DFT results

When MoRu$_3$ (P$\bar{6}$m2, No. 187) is calculated with DFT-r2SCAN, the electrical resistivity of a square nanowire 8 nm wide at 300 K (r2SCAN, with any SOC correction) is 22.0 uOhm cm, the electron transport relaxation time τ$_{tr}$ at 300 K (Drude model, r2SCAN, incl. any SOC correction) is 5.5 fs, the Ziman resistivity ρ$_e$-ph at T = 77 K (r²SCAN plus SOC correction, if any) is 2.37 uOhm cm, the Drude plasma frequency from r2SCAN, SOC-corrected where applicable is 7.09 eV, the (1/ρ)(dρ/dT) of the phonon-limited resistivity at 300 K in r2SCAN with any SOC correction is 0.369 % per K and the resistivity anisotropy ρ$_{max}$/ρ$_{min}$ (r2SCAN, with any spin-orbit correction) is 1.37. We ran DFT-r2SCAN on Sr$_2$La$_2$O$_5$ (C2/c, No. 15) and found that its E$_{form}$ is -3.31 eV per atom.